Computed values

Cr4InTe8 in F-43m, no. 216, ↑↑↓↓ spin order by HSE12s => largest local magnetic moment (spin contribution) 3.310 Bohr magnetons
KGdSSe in R3m, no. 160 by LDA => largest local magnetic moment (spin contribution) 6.908 Bohr magnetons
cesium hexafluorocobaltate(IV) in Fm-3m, no. 225 by r2SCAN => largest local magnetic moment (spin contribution) 3.451 Bohr magnetons
V5B2C2 in P63/mmc by PBE => largest local magnetic moment (spin contribution) 0.000 Bohr magnetons
SrCu3Ge4O12 in Im-3 by HSEsol => largest local magnetic moment (spin contribution) 0.724 Bohr magnetons
TiNi7 in P-6m2, no. 187, cell parameters taken from VNi7 by mBEEF => largest local magnetic moment (spin contribution) 0.718 Bohr magnetons
TlAgMnSnI6 in R3, no. 146 by PBEsol => largest local magnetic moment (spin contribution) 4.173 Bohr magnetons
MgVN2 in R-3m, spins alternating (0001) planes by HSE06 => largest local magnetic moment (spin contribution) 0.890 Bohr magnetons